Calculated properties

Compound & Space group & Functional & Formation energy from the elements [eV/atom] & experiment \\
\hline
falottaite (MnC2O4·3H2O) & - & r2SCAN+U+rVV10 & -1.28 & - \\
La2WO6 & P212121 & DFT (r2SCAN) & -3.26 & La2WO6 (phase not stated): formation enthalpy = -2807 kJ/mol \\
Cs5SiAs3 & Pnma & r2SCAN+rVV10 & -0.63 & - \\
Y$_3$Pd$_2$Al$_7$ & R$\bar{3}$m & DFT (r2SCAN) & -0.75 & - \\
Ca3SnN & Pm-3m & DFT (r2SCAN) & -0.95 & - \\
Gd$_5$Ge$_3$C & P6$_3$/mcm & DFT (r2SCAN) & -0.77 & - \\
YPt2AlSi & P4/nmm & DFT (r2SCAN) & -1.22 & - \\
Mg$_2$Ga$_2$Te$_5$ & P$\bar{3}$m1 & r2SCAN+rVV10 & -0.65 & - \\
CaCoSi2 & P21/m & DFT (r2SCAN) & -0.53 & - \\
Rb$_2$PuZrTe$_4$ & P2/m & r2SCAN+rVV10 & -1.29 & - \\
Sb$_2$AsP & Pm & r2SCAN+rVV10 & 0.04 & - \\
La$_2$MnFeSi$_4$ & Amm2 & DFT (r2SCAN) & -0.61 & - \\